TlTeS [P1, triclinic], +2.25% biaxial strain in the (001) plane; DFT-PBEsol (remark: doubtful); ε<sub>∞</sub> (isotropic average): 16.78; zero-frequency electronic refractive index (directional average): 4.097
NaLiBF<sub>5</sub> [C2/c, monoclinic]; DFT-PBEsol; ε<sub>∞</sub> (isotropic average): 1.813; zero-frequency electronic refractive index (directional average): 1.347
YSc<sub>2</sub>InN<sub>4</sub> [Pmmm, orthorhombic]; DFT-PBEsol (remark: doubtful); ε<sub>∞</sub> (isotropic average): 10.21; zero-frequency electronic refractive index (directional average): 3.195
In2Te5 [I4/m], -1.5% biaxial strain in the (001) plane; DFT-PBEsol (remark: doubtful); ε<sub>∞</sub> (isotropic average): 17.51; zero-frequency electronic refractive index (directional average): 4.185